Computed values

At the r2SCAN meta-GGA level, NaMnTe2 (Pc) shows a volume of 31 Å³ per atom.
When NaSbO3 (R-3) is measured, the band gap is 3.6 eV (ilmenite). At the DFT (PBEsol) level, brizziite (NaSbO<sub>3</sub>) shows a calculated band gap of 2.8 eV.
According to r2SCAN meta-GGA, cubic LiCu<sub>2</sub>Ga (Fm-3m) has a formation energy of -0.2 eV per atom.
According to r2SCAN+U, triclinic Li<sub>5</sub>Mn<sub>3</sub>F<sub>12</sub> (P1) has a largest atomic moment of 4.21 μB, a magnetisation of 0.22 T and a lead of parallel spins over the best other order of -15 meV per magnetic atom.